MgCd3SeS3 (R3m)
functional: WC
remark: doubtful: it includes the strain energy of another functional's geometry
energy of mixing from MgCd3S4 and MgCd3Se4 in the P-43m structure: 4.600 meV/atom

In3Ga3S3Te2Se (P31m)
functional: r²SCAN+D3(BJ)
lattice constant a: 6.764 Å
lattice constant c: 8.317 Å
density: 4.959 g/cm³
mean distance to the nearest neighbour: 2.543 Å